First-principles data

PBEsol on HSE06 geometries gives Al-site Ca neighboring Al-site Ca (Ca_Al–Ca_Al) in aluminum nitride (AlN) (charge +1, spin 3/2, about C1 symmetry, nucleus: Ca with 5 N at 2.17 to 2.89 Å, part of the defect, 2.22 Å from the atom with the most spin) (remark: the ground state is unsure; the isotropic part lacks core polarization) an isotropic ⁴³Ca hyperfine coupling a of 3.51 MHz and an anisotropic ⁴³Ca hyperfine constant b (A∥ = a + 2b) of -2.25 MHz.